Calculated properties

1. diamond cubic Si (Fd-3m), Zn on Si's site next to interstitial Cu, charge 0, spin 1/2, about Cs symmetry, nucleus: Si with 3 Si at 2.34 to 2.36 Å, 1 Zn at 2.42 Å and 1 Cu at 2.64 Å, 3.93 Å from the atom with the most spin: hybrid DFT (HSE06) (remark: rough, as it's sensitive to the k-mesh; the isotropic part lacks core polarization) A_iso(²⁹Si) 10.9 MHz, silicon-29 dipolar hyperfine coupling constant (A∥ − A_iso)/2 -0.87 MHz